Computed values

LiIrS$_{2}$ (space group P$\bar{3}$m1) by r2SCAN -> energy above competing phases -7 meV/atom
ordered Sr$_{3}$Mg$_{0.5}$Cd$_{0.5}$ (space group P4/mmm) by linear response in PBEsol -> electron-phonon coupling λ 0.18